r2SCAN+rVV10 run on free-standing (0001) film of 6 cation layers cut from layered hexagonal (P63/mmc) AlN, indexed with a = 3.3 Å, b = 3.3 Å, c = 4.1 Å, no adsorbates (remark: not checked against measurements) finished: d_1,2 (cation layers numbered from the surface, mean of both surfaces) = 2.002 Å, d_2,3 (cation layers numbered from the surface, mean of both surfaces) = 2.074 Å, d_3,4 (cation layers numbered from the surface, mean of both surfaces) = 2.060 Å
HSE06 on r2SCAN geometries run on Si in Fd-3m, Te on Si's site at the Lomer edge dislocation, Burgers vector 1/2⟨110⟩, line along ⟨110⟩, glide plane (001), core structure: 5/7 ring, one defect per 15.4 Å of line (remark: the same calculation in r2SCAN missed its lab check; the crystal between the cell's cores is strongly sheared) finished: dislocation binding energy for a Fermi level 0.23 eV above the valence band maximum, positive if attractive = 0.54 eV, dislocation binding energy for a Fermi level 0.93 eV above the valence band maximum, positive if attractive = 1.35 eV
r2SCAN ΔSCF run on amorphous In-Ga-O with In:Ga = 2:1, In atom (with a share of the trapped electrons; neighbours O at 2.14, 2.18, 2.32, 2.33 and 2.36 Å; nearest metal Ga at 2.64 Å; 5.54 Å from the defect) at an O vacancy holding one H (charge -1; as H on metal; the missing O was bonded to 2 In and 1 Ga; nearest metals In at 1.8 Å, In at 2.2 Å, Ga at 2.9 Å, Ga at 3.2 Å and Ga at 3.2 Å) (remark: not checked against measurements; a learned potential made the glass; it may ionize in a larger cell; metals trap two of the electrons, and in HSE06 such forms are almost never as stable as charge +1; without the cell's charged background, about 0.2 eV higher per unit of positive charge) finished: In 3d core-level shift (CLS) from the mean In binding energy in the pristine film = -0.63 eV
optB88-vdW//rev-vdW-DF2 run on the reaction Al(CH3CH(CH2)CH3)(CH3O)* → Al(CH3CH(CH2)CH3)* + CH3O* on Al-terminated Al3Ta(110) (remark: this method puts whole depositions too far uphill) finished: ΔE_rxn (species adsorbed separately) = 0.63 eV
rev-vdW-DF2 run on cyclo-CCHCHCHCHCH adsorbed on Pt(111) finished: minimum adsorbate–surface C–Pt distance = 1.97 Å, longest C-C bond length in the adsorbate = 1.47 Å
DFT-r2SCAN run on alpha-quartz SiO2 in P3221, trigonal, N_O–As_Si complex, charge 0, atom: As with 1 N at 1.66 Å and 3 O at 1.72 to 1.73 Å, part of the defect finished: QTAIM atomic charge of As in the ground state = 2.61 e
PBE0-D3(BJ)//ωB97X-D3(BJ) run on gaseous Hf(NEtMe), name: (ethylmethylamido)hafnium (remark: not checked against measurements) finished: IE_v = 5.94 eV, AIE = 5.81 eV
LAK on r2SCAN geometries run on amorphous InGaZnO4 of low density (4.75 g/cm³), Ga atom (bonded to 4 O at 1.83 to 1.85 Å), defect-free, quenched sample 2 (remark: such values missed their lab check; a learned potential made the glass) finished: C_Q (e²qQ/h) of ⁷¹Ga = -11.2 MHz
PBEsol on rescaled r2SCAN geometries run on NiSi in Pnma, orthorhombic, suspended 1.07 nm diameter [001]-oriented nanowire, modeled as a periodic Ni21Si21 cell of 42 atoms (remark: this method missed its lab check on elements' work functions; partly reconstructed from the ideal cut) finished: work function = 4.60 eV
rev-vdW-DF2//r2SCAN+rVV10 run on N2/GaN(10-10) adsorption system with a bare substrate, non-dissociative adsorption, θ = 1.01 nm⁻² (remark: not checked against measurements) finished: adsorption energy E_ads (negative = exothermic) = -0.20 eV
PBEsol on rescaled r2SCAN geometries run on TaN in P-6m2, hexagonal, unsupported (0001) film with a thickness of 0.72 nm, made, 5 atomic layers, Ta-terminated on both sides, ordered Cl adlayer of 6.7 atoms/nm² on the top surface (remark: this method missed its lab check on elements' work functions) finished: WF (avg. of top and bottom faces) = 4.64 eV
r2SCAN+rVV10 run on layered hexagonal Al0.67Sc0.33N alloyed with Ga (8.33% of the cation sublattice), flat layers imposed, σ = 0, single SQS configuration, Al28Sc16Ga4N48 finished: effective coordination of Al atoms = 4.5, mean bond length around Al = 1.975 Å, effective coordination of Sc atoms = 4.8, mean bond length around Sc = 2.111 Å, effective coordination of Ga atoms = 4.4, mean bond length around Ga = 2.013 Å